Calculations on rubidium hexafluorotantalate (RbTaF6) (R-3m) with AM05 (remark: doubtful: it includes the strain energy of another functional's geometry) yield a formation energy from the elements of -3.23 eV/atom.